{"formula": "tetragonal Ga₄Ti₂La(101) surface", "sg": "I4/mmm", "case": "12.7 Å film", "xc": "mBEEF", "density of states within about 0.2 eV of the Fermi level [states/eV per atom]": 0.898}
{"formula": "trigonal BiCs₂F₆", "sg": "P3̄m1", "xc": "vdW-DF3-opt1", "remark": "doubtful: the average over energy may be far from the value at the Fermi level itself, and can even change the other way", "density of states within about 0.2 eV of the Fermi level [states/eV per atom]": 0.568}